Calculated properties

bixbyite In2O3, substitutional S impurity at the O site (S_{O}), charge +1, spin 1/2, about C1 symmetry, nucleus: In with 6 O at 2.12 to 2.25 Å, 3.57 Å from the atom with the most spin
functional: DD-PBE0 on HSE06 geometries
remark: this charge is never the stable one
¹¹⁵In nuclear quadrupole coupling constant: 138 MHz
Voronoi spin population of the atom: -0.004 electrons

indium gallium zinc oxide (InGaZnO4) (P2/m, no. 10), substitutional N impurity at the O site (N_{O}), Ga and Zn ordered in rows, charge +1, spin 1, on the O site with 2 Ga and 2 Zn at a mean 1.99 Å, about Cs symmetry, nucleus: In with 6 O at 2.15 to 2.25 Å, 3.12 Å from the atom with the most spin
functional: PBEsol on HSE06 geometries
remark: this charge is never the stable one
¹¹⁵In nuclear quadrupole coupling constant: 188 MHz
Voronoi spin population of the atom: -0.002 electrons